- orthorhombic Nb2C (space group Pnma, #62): DFT-PBEsol cell length a 10.85 Å, length of lattice vector b 3.068 Å, lattice parameter c 4.942 Å, density 7.986 g/cc, average distance from each atom to its closest neighbor 2.163 Å, minimum first-shell coordination distance d_min of Nb 2.163 Å; vs expt.: Nb2C (phase not stated): density = 7.85 g/cm³ (X-ray)
- cubic MoSc3N (space group Pm-3m, #221): PET-OMat-S (machine-learned potential) atomic volume 17.0 A^3/atom
- tetragonal Mn2Bi2O3Se2 (space group I4/mmm, #139): DFT-HSE06 (remark: not the ground state) net magnetic moment μ 1.11 μB per atom
- tetragonal ZrGeO4 (space group P-4m2, #115), same cell size and shape as ZrHfO4: AM05 calculated minimum direct band gap 0.385 eV